Calculated properties

According to DFT (PBEsol), orthorhombic Pd3W2MoHf6 (Cmmm) (remark: doubtful: it relaxed to a cell whose proportions differ from the given one's by over 8%) has a longitudinal sound speed in the polycrystalline material of 4.228 km s⁻¹, a transverse acoustic velocity vT in polycrystalline form of 2.106 km s⁻¹ and an elastic-constant Debye temperature TD of 269.9 K.

According to DFT (PBEsol), rhombohedral Mo3CrZrHf (R3m) has a longitudinal sound speed in the polycrystalline material of 5.394 km s⁻¹, a transverse acoustic velocity vT in polycrystalline form of 2.550 km s⁻¹ and an elastic-constant Debye temperature TD of 333.0 K.

At the PET-OMat-S (machine-learned potential) level, cubic Ir4YSr (F-43m) shows a longitudinal sound speed in the polycrystalline material of 4.187 km s⁻¹, a transverse acoustic velocity vT in polycrystalline form of 2.032 km s⁻¹ and an elastic-constant Debye temperature TD of 255.9 K.

According to DFT (PBEsol), tetragonal Ga4AgZnRh6 (I4/mmm) has a longitudinal sound speed in the polycrystalline material of 5.362 km s⁻¹, a transverse acoustic velocity vT in polycrystalline form of 2.750 km s⁻¹ and an elastic-constant Debye temperature TD of 383.5 K.

At the HSE06 hybrid DFT level, cubic AgLi4Y (F-43m) shows a longitudinal sound speed in the polycrystalline material of 3.299 km s⁻¹, a transverse acoustic velocity vT in polycrystalline form of 1.283 km s⁻¹ and an elastic-constant Debye temperature TD of 162.5 K.

At the PET-MAD-S 1.6 (machine-learned potential) level, monoclinic Ga3InBAs5 (Cm) shows a longitudinal sound speed in the polycrystalline material of 4.872 km s⁻¹, a transverse acoustic velocity vT in polycrystalline form of 2.866 km s⁻¹ and an elastic-constant Debye temperature TD of 339.1 K.

According to PET-OMat-S (machine-learned potential), NiCuAl2 (Fm-3m) has a longitudinal sound speed in the polycrystalline material of 6.070 km s⁻¹, a transverse acoustic velocity vT in polycrystalline form of 3.103 km s⁻¹ and an elastic-constant Debye temperature TD of 445.7 K.

At the SevenNet-0 (machine-learned potential) level, cubic Cs3SO4F (P-43m) shows a longitudinal sound speed in the polycrystalline material of 3.075 km s⁻¹, a transverse acoustic velocity vT in polycrystalline form of 1.624 km s⁻¹ and an elastic-constant Debye temperature TD of 187.8 K.

At the PET-OMAD-S (machine-learned potential) level, cubic IrRuNbMg (F-43m) shows a longitudinal sound speed in the polycrystalline material of 5.566 km s⁻¹, a transverse acoustic velocity vT in polycrystalline form of 3.061 km s⁻¹ and an elastic-constant Debye temperature TD of 412.1 K.

According to DFT-LDA, cubic PtV6Si (Pm-3) has a longitudinal sound speed in the polycrystalline material of 6.674 km s⁻¹, a transverse acoustic velocity vT in polycrystalline form of 3.569 km s⁻¹ and an elastic-constant Debye temperature TD of 508.8 K.

At the DFT (PBEsol) level, orthorhombic Al2InSb3 (Imm2) shows a longitudinal sound speed in the polycrystalline material of 4.211 km s⁻¹, a transverse acoustic velocity vT in polycrystalline form of 2.333 km s⁻¹ and an elastic-constant Debye temperature TD of 246.4 K.

According to MACE-MPA-0 (machine-learned potential), cubic PdFe4Cr (F-43m) has a longitudinal sound speed in the polycrystalline material of 6.187 km s⁻¹, a transverse acoustic velocity vT in polycrystalline form of 3.345 km s⁻¹ and an elastic-constant Debye temperature TD of 477.6 K.

At the DFT (PBEsol) level, monoclinic AlZnCo3Ca (P2/m) shows a longitudinal sound speed in the polycrystalline material of 5.679 km s⁻¹, a transverse acoustic velocity vT in polycrystalline form of 3.180 km s⁻¹ and an elastic-constant Debye temperature TD of 431.4 K.

According to DFT (PBEsol), orthorhombic Ga2In3AsP4 (Imm2) has a longitudinal sound speed in the polycrystalline material of 4.984 km s⁻¹, a transverse acoustic velocity vT in polycrystalline form of 2.761 km s⁻¹ and an elastic-constant Debye temperature TD of 318.9 K.

At the DFT (PBEsol) level, orthorhombic GaLiSeS (I212121) shows a longitudinal sound speed in the polycrystalline material of 4.321 km s⁻¹, a transverse acoustic velocity vT in polycrystalline form of 2.308 km s⁻¹ and an elastic-constant Debye temperature TD of 277.1 K.

According to PET-OMat-S (machine-learned potential), cubic IrRuMnNb (F-43m) has a longitudinal sound speed in the polycrystalline material of 5.448 km s⁻¹, a transverse acoustic velocity vT in polycrystalline form of 2.726 km s⁻¹ and an elastic-constant Debye temperature TD of 367.0 K.

At the DFT (PBEsol) level, triclinic Cd5PbTe2S4 (P1) shows a longitudinal sound speed in the polycrystalline material of 3.034 km s⁻¹, a transverse acoustic velocity vT in polycrystalline form of 1.343 km s⁻¹ and an elastic-constant Debye temperature TD of 147.3 K.

According to DFT (PBEsol), orthorhombic Mo2Ti (Cmcm) has a longitudinal sound speed in the polycrystalline material of 6.074 km s⁻¹, a transverse acoustic velocity vT in polycrystalline form of 2.980 km s⁻¹ and an elastic-constant Debye temperature TD of 401.0 K.

According to DFT (PBEsol), tetragonal Zn2CdMgS4 (I-4) has a longitudinal sound speed in the polycrystalline material of 5.116 km s⁻¹, a transverse acoustic velocity vT in polycrystalline form of 2.519 km s⁻¹ and an elastic-constant Debye temperature TD of 303.9 K.

According to PET-OMat-S (machine-learned potential), cubic Cu3PSe4 (P-43m) has a longitudinal sound speed in the polycrystalline material of 4.395 km s⁻¹, a transverse acoustic velocity vT in polycrystalline form of 2.291 km s⁻¹ and an elastic-constant Debye temperature TD of 276.1 K.

According to DFT (PBEsol), orthorhombic Co2MgCa2 (Immm) has a longitudinal sound speed in the polycrystalline material of 4.792 km s⁻¹, a transverse acoustic velocity vT in polycrystalline form of 2.444 km s⁻¹ and an elastic-constant Debye temperature TD of 301.0 K.

According to DFT (PBEsol), cubic SrBaGe (F-43m) has a longitudinal sound speed in the polycrystalline material of 3.112 km s⁻¹, a transverse acoustic velocity vT in polycrystalline form of 1.659 km s⁻¹ and an elastic-constant Debye temperature TD of 162.9 K.

According to DFT (PBEsol), cubic InAuYLi (F-43m) has a longitudinal sound speed in the polycrystalline material of 4.107 km s⁻¹, a transverse acoustic velocity vT in polycrystalline form of 2.332 km s⁻¹ and an elastic-constant Debye temperature TD of 287.7 K.

At the DFT (PBEsol) level, monoclinic ordered Sn0.25Ge0.75S2 (C2) shows a longitudinal sound speed in the polycrystalline material of 3.216 km s⁻¹, a transverse acoustic velocity vT in polycrystalline form of 1.873 km s⁻¹ and an elastic-constant Debye temperature TD of 212.8 K.

At the PET-OMAD-S (machine-learned potential) level, half-Heusler IrTiAs shows a longitudinal sound speed in the polycrystalline material of 4.618 km s⁻¹, a transverse acoustic velocity vT in polycrystalline form of 2.182 km s⁻¹ and an elastic-constant Debye temperature TD of 284.7 K.

At the DFT (PBEsol) level, monoclinic Ga2In2P2SbAs (P2) shows a longitudinal sound speed in the polycrystalline material of 4.523 km s⁻¹, a transverse acoustic velocity vT in polycrystalline form of 2.512 km s⁻¹ and an elastic-constant Debye temperature TD of 283.4 K.

According to PET-OMat-S (machine-learned potential), HfAuCuIn (F-43m) has a longitudinal sound speed in the polycrystalline material of 3.581 km s⁻¹, a transverse acoustic velocity vT in polycrystalline form of 1.547 km s⁻¹ and an elastic-constant Debye temperature TD of 198.3 K.

According to DFT (PBEsol), PbSn2ZnSeS3 (Cm) has a longitudinal sound speed in the polycrystalline material of 3.282 km s⁻¹, a transverse acoustic velocity vT in polycrystalline form of 1.830 km s⁻¹ and an elastic-constant Debye temperature TD of 208.9 K.

At the PET-OMAD-S (machine-learned potential) level, cubic MoWZrTa (F-43m) shows a longitudinal sound speed in the polycrystalline material of 4.123 km s⁻¹, a transverse acoustic velocity vT in polycrystalline form of 1.598 km s⁻¹ and an elastic-constant Debye temperature TD of 209.2 K.

According to PET-OMat-S (machine-learned potential), cubic In2Zn6N (Fm-3m) has a longitudinal sound speed in the polycrystalline material of 3.109 km s⁻¹, a transverse acoustic velocity vT in polycrystalline form of 0.975 km s⁻¹ and an elastic-constant Debye temperature TD of 129.9 K.

At the DFT (PBEsol) level, MnCrAlB2 (C2/m) shows a longitudinal sound speed in the polycrystalline material of 9.241 km s⁻¹, a transverse acoustic velocity vT in polycrystalline form of 5.630 km s⁻¹ and an elastic-constant Debye temperature TD of 889.6 K.

At the PET-OMat-S (machine-learned potential) level, TaVMoRu (F-43m) shows a longitudinal sound speed in the polycrystalline material of 5.598 km s⁻¹, a transverse acoustic velocity vT in polycrystalline form of 2.965 km s⁻¹ and an elastic-constant Debye temperature TD of 398.0 K.